Calculated properties

A Si atom (bonded to 4 Br, and to 2 O of the surface) of intact adsorbed SiBr4 on amorphous HfO2 surface at a coverage of 6.7 OH per nm² (coverage 0.84 per nm²) was studied in HSE06 ΔSCF on r2SCAN+rVV10 geometries (remark: not checked against measurements; one small patch, and a learned potential made the glass; at best metastable, as a reacted form is lower), where its ΔBE(Si 2p3/2) vs. gas-phase SiBr4 (reference Si bonded to 4 Br) equals -2.15 eV.